First-principles data

We ran r2SCAN+rVV10 on CsInSnBr4 [I4mm] and found that its electron mass (in the ab plane) is 0.19 m_e and its electron mass (along c) is 15 m_e.

When CeCd2MnO6 [P2_1/c] is calculated with r2SCAN+U, the electron mass (along b) is 7.9 m_e, the electron mass (along a) is 10 m_e and the electron mass (normal to the ab plane) is 29 m_e.

We ran r2SCAN+rVV10 on C18H14BrN3O2 [P-1] and found that its electron mass (at 12° from [1−10]) is 3.5 m_e, its electron mass (at 18° from the normal to the ab plane) is 17 m_e and its electron mass (at 24° from [110]) is 42 m_e.

We ran r2SCAN+rVV10 on C10H6O4 [Fdd2] and found that its electron mass (along c) is 3.0 m_e, its electron mass (along b) is 9.4 m_e and its electron mass (along a) is 39 m_e.

We ran r2SCAN meta-GGA on Sr3Cu2Sc2O5S2 [I4/mmm] and found that its electron mass (in the ab plane) is 0.41 m_e and its electron mass (along c) is 0.54 m_e.

When erniggliite (Tl2SnAs2S6) is calculated with r2SCAN+rVV10, the electron mass (in the ab plane) is 0.33 m_e and the electron mass (along c) is 0.59 m_e.

When Zr3Pd4Bi2Sb2 [I-42m] is calculated with r2SCAN meta-GGA, the electron mass (in the ab plane) is 0.27 m_e and the electron mass (along c) is 0.97 m_e.

We ran r2SCAN+rVV10 on LiIn2NpCl6 [C2/m] and found that its electron mass (at 13° from a) is 1.1 m_e, its electron mass (along b) is 2.3 m_e and its electron mass (at 13° from the normal to the ab plane) is 6.1 m_e.

We ran r2SCAN+U+rVV10 on Cs3KCo2Br8 [P-3m1] and found that its electron mass (in the ab plane) is 23 m_e and its electron mass (along c) is 27 m_e.

When NiNCl2 [C2/m] is calculated with r2SCAN+U+rVV10, the electron mass (along b) is 3.0 m_e and the electron mass (along c) is 3.3 m_e.

When YAlH6 [R-3m] is calculated with r2SCAN meta-GGA, the electron mass (in the ab plane) is 0.25 m_e and the electron mass (along c) is 1.1 m_e.

When C20H20Cl2CoN4O10 [P-1] is calculated with r2SCAN+rVV10, the electron mass (along [111]) is 0.81 m_e.

When SrAgSbSe3 [P21/m] is calculated with r2SCAN+rVV10, the electron mass (along b) is 0.13 m_e, the electron mass (at 5° from a) is 0.34 m_e and the electron mass (at 5° from the normal to the ab plane) is 7.0 m_e.

We ran r2SCAN+rVV10 on ordered Sr0.5Ca0.5S [P4/nmm] and found that its electron mass (in the ab plane) is 0.40 m_e and its electron mass (along c) is 0.47 m_e.

When Ca2(SO4)2·H2O [P3_1] is calculated with r2SCAN meta-GGA, the electron mass (in the ab plane) is 0.63 m_e and the electron mass (along c) is 0.64 m_e.

When SrCuScTe3 [P2_1/m] is calculated with r2SCAN+rVV10, the electron mass (along b) is 0.30 m_e, the electron mass (along a) is 0.46 m_e and the electron mass (normal to the ab plane) is 31 m_e.

When Rb3H2I [P-3m1] is calculated with r2SCAN+rVV10, the electron mass (in the ab plane) is 0.60 m_e and the electron mass (along c) is 0.43 m_e.

When Rb3La3HfS8 [R-3m] is calculated with r2SCAN+rVV10, the electron mass (in the ab plane) is 0.55 m_e and the electron mass (along c) is 1.8 m_e.

We ran r2SCAN+rVV10 on C13H20Br2O5 [P1] and found that its electron mass (at 10° from [01−1]) is 2.8 m_e, its electron mass (at 20° from the normal to the bc plane) is 6.2 m_e and its electron mass (at 3° from [111]) is 32 m_e.

When C10H10N2O7S2Zn2 [C2/c] is calculated with r2SCAN+rVV10, the electron mass (along b) is 3.4 m_e and the electron mass (along a) is 9.3 m_e.

We ran r2SCAN meta-GGA on CaZn2WN4 [Pmn2_1] and found that its electron mass (along a) is 0.63 m_e, its electron mass (along b) is 1.0 m_e and its electron mass (along c) is 1.1 m_e.

When starkeyite (MgSO4·4H2O) is calculated with r2SCAN+rVV10, the electron mass (along b) is 0.51 m_e, the electron mass (at 14° from c) is 0.52 m_e and the electron mass (at 14° from the normal to the bc plane) is 0.53 m_e.

When Tl2ZnSiTe4 [I-42m] is calculated with r2SCAN+rVV10, the electron mass (in the ab plane) is 0.39 m_e and the electron mass (along c) is 1.1 m_e.

When Rb(H2Se)(SeH) [Cmc2_1] is calculated with r2SCAN+rVV10, the electron mass (along c) is 0.34 m_e, the electron mass (along b) is 0.39 m_e and the electron mass (along a) is 0.41 m_e.

We ran r2SCAN meta-GGA on LiCoUS3 [P21/m] and found that its electron mass (along b) is 4.3 m_e.

We ran r2SCAN meta-GGA on Na2PuAlH8 [P2/m] and found that its electron mass (at 6° from a) is 0.60 m_e, its electron mass (along b) is 0.67 m_e and its electron mass (at 6° from the normal to the ab plane) is 3.7 m_e.

We ran r2SCAN+rVV10 on PmAcS3 [Pnma] and found that its electron mass (along b) is 0.41 m_e, its electron mass (along c) is 0.46 m_e and its electron mass (along a) is 0.46 m_e.

We ran r2SCAN+rVV10 on Ba2MgP2 [Cmc2_1] and found that its electron mass (along a) is 0.26 m_e, its electron mass (along c) is 0.75 m_e and its electron mass (along b) is 0.92 m_e.

We ran r2SCAN+rVV10 on LiSc2I6 [P-1] and found that its electron mass (at 15° from the normal to the ab plane) is 1.1 m_e, its electron mass (at 20° from [1−10]) is 1.9 m_e and its electron mass (at 18° from a) is 3.5 m_e.

We ran r2SCAN meta-GGA on Sr2ZnF6 [Cmce] and found that its electron mass (along c) is 0.60 m_e, its electron mass (along a) is 0.61 m_e and its electron mass (along b) is 0.75 m_e.

When CuCdBr4 [P2_1/c] is calculated with r2SCAN+rVV10, the electron mass (at 25° from the normal to the bc plane) is 7.1 m_e, the electron mass (at 5° from [10−1]) is 19 m_e and the electron mass (along b) is 20 m_e.

When KCrSnO4 [Pm] is calculated with r2SCAN+U, the electron mass (along a) is 0.43 m_e, the electron mass (along b) is 0.44 m_e and the electron mass (normal to the ab plane) is 0.79 m_e.